HSE06-D3(BJ)//r²SCAN+rVV10 gives the reaction O-H* + CoCp2 → O-Co(C5H5)* + CpH (CoCp2 = bis(cyclopentadienyl)cobalt) on Cu2O(100) with 5.6×10¹⁴ cm⁻² bridging OH (copper native oxide model) (cell footprint 1.43 nm²) (remark: not checked against measurements; its electronic state is in doubt) an E(separated products) − E(separated reactants) of 0.11 eV and an energy required to desorb the gaseous product of -0.05 eV.

transition-state theory on ωB97M-V//r²SCAN+rVV10 gives the reaction O-H* + MoO2Cl2 → O-MoO2Cl* + HCl at a full inhibitor layer of dichlorodimethylsilane (bound by SiMe2Cl2 + H* → SiC2H6Cl* + HCl; 2.8 per nm²) on a-SiO2 (4.1 OH/nm²) (supercell area 1.45 nm², p_gas = 10 Pa) (remark: not checked against measurements; one patch of a glass that a learned potential made; the slab has a lower form; with estimated vibrations) an activation energy of the reaction from the adsorbed state, from the local Arrhenius slope at 400 °C of 0.81 eV, a base-10 logarithm of the unimolecular rate constant from the adsorbed state in s⁻¹ at 400 °C of 5.7, a log k_b (base 10, backward reaction, s⁻¹) at 400 °C of 10.5 and a log10 γ (γ = reaction probability per collision) at 400 °C of -8.3.

transition-state theory on rev-vdW-DF2//r²SCAN+rVV10 gives the reaction O-H* + MoO2Cl2 → O-MoO2Cl* + HCl at a full inhibitor layer of HCOOH (bound by HCOOH + OH* → CHO2* + H2O; 4.5 per nm²), less one molecule per cell, on a-Al2O3 (7.2 OH/nm²) (supercell area 1.11 nm², p_gas = 10 Pa) (remark: not checked against measurements; an unconfirmed saddle; one patch of a glass that a learned potential made; the slab has a lower form; with estimated vibrations) a lg(r_net / s⁻¹) per site, competing pathways excluded, T = 250 °C of -5.7, a lg(r_net / s⁻¹) per site, competing pathways excluded, T = 400 °C of -4.5 and a lg(r_net / s⁻¹) per site, competing pathways excluded, T = 550 °C of -3.7.

LDA + Landauer transport predicts that θ-CuAl2 symmetric tilt grain boundary (101)[010] with substitutional Mn on Cu sites (solute coverage 1.08 atoms/nm²) (remark: the same calculation in r2SCAN missed its lab check on pure metals' clean boundaries; a lower structure of the clean boundary exists; the solute hardly binds there; the solute's site lies off the boundary plane; what a magnetic solute adds depends strongly on the functional; the functionals differ on the solute's moment; may not be converged) has a RA_↑ of 1.40 fΩ m² and a spin-down channel area-specific resistance of 1.64 fΩ m².

TASK on r²SCAN geometries predicts that Sb-doped 4H-SiC (P6₃mc, 1.56% of C sites substituted, 7.6×10²⁰ cm⁻³) (neutral dopant in a periodic supercell, hexagonal site with 4 Si neighbors, undoped r2SCAN lattice parameters, 3m site symmetry, without SOC) (remark: not checked against measurements; another form is close in energy, and other methods may prefer it; the Fermi level is uncertain) has an E_F − E_C of 0.347 eV.

transition-state theory on r²SCAN+rVV10 (no better than guessing on published processes) gives the initial uptake of bis(ethylcyclopentadienyl)ruthenium after the inhibitor aniline (100 Pa; a full layer wherever it stays) on wurtzite CoO(0001) with 5.7 bridging OH per nm² (a model of cobalt's native oxide) versus methylated amorphous SiO2 (a model of SiOCH), with 2.8 Si-CH3 and 1.4 OH per nm² (partial pressure of the precursor: 10 Pa) (remark: this method missed its lab check on sticking probabilities; first steps on ideal surfaces, not a film's selectivity; one patch of a glass that a learned potential made; the limits are for a further step that takes 1 s or no time; the slab may have a lower form; this approach missed its lab check on selectivity; uptake on SiOCH is rough; uptake on oxidised Co is rough) a lower bound on log₁₀(r_Co,ox/r_SiOCH) for oxidized Co at 150 °C of -6.0, a lower bound on log₁₀(r_Co,ox/r_SiOCH) for oxidized Co at 250 °C of -5.0, a log10(r_ox-Co/r_SiOCH) upper bound (150 °C) of 6.9 and a log10(r_ox-Co/r_SiOCH) upper bound (250 °C) of 4.8.

HSE06 (relaxed in HSE06) predicts that interstitial O in amorphous InGaZnO4 of low density (5.53 g/cm³) (at a site where it rests at charge 0 as a peroxide ion, with O bonded to Ga at 1.87 Å, Zn at 1.95 Å, and O bonded to Zn at 1.96 Å, Zn at 2.19 Å) (remark: a learned potential made the glass; not checked against measurements, and a related check on crystals missed; one site in one model; the glass itself moved as HSE06 relaxed it) has a (-/2-) charge transition level below the CBM of 0.93 eV and a (-/2-) charge transition level above the VBM of 1.85 eV.

ωB97X-D3(BJ) gives gaseous Ti(SH)3⁻ (triplet, anion of: tris(sulfanyl)titanium) a net Hirshfeld charge on the Ti atom of 0.12 e, a least positive Hirshfeld charge on one sulfanyl ligand of -0.39 e, a most positive Hirshfeld charge on one sulfanyl ligand of -0.36 e, a Hirshfeld ρ_s(Ti) of 1.85, a lowest Hirshfeld spin population on one sulfanyl ligand of 0.04 and a highest Hirshfeld spin population on one sulfanyl ligand of 0.07.

scalar-relativistic PBE0 gives a two-atom system of uncharged O and P in free space (lowest state found, E(AB) − E(A) − E(B)) (remark: not checked against measurements) an E_int at R = 0.35 Å of 826.1 eV, an E_int at R = 0.4 Å of 584.5 eV, an E_int at R = 0.45 Å of 426.8 eV, an E_int at R = 0.5 Å of 321.1 eV, an E_int at R = 0.6 Å of 196.2 eV and an E_int at R = 0.7 Å of 122.3 eV.

RPBE//rev-vdW-DF2 gives the reaction MoCp2* + H* → Mo(Cp)* + CpH* on Si-terminated tetragonal MoSi2(112) (remark: this method puts whole depositions too far uphill) a reaction energy with each species adsorbed separately of -2.35 eV.

RPBE//rev-vdW-DF2 predicts that dissociation of adsorbed MoO2Cl2 into MoOCl2* and O* on Si-terminated Mo5Si3(110) (remark: this method puts whole depositions too far uphill) has a reaction energy with each species adsorbed separately of -1.00 eV.

r²SCAN with HSE06 band edges predicts that Al replacing Ti in tetragonal barium titanium oxide (chemical potentials referenced to the elemental phases) (remark: the perfect host is probably unstable at 0 K; not checked against measurements) has a formation energy (E_F = E_g/2) of 2.42 eV and a thermodynamically stable charge state at E_F = E_VBM + E_g/2 of -1 e.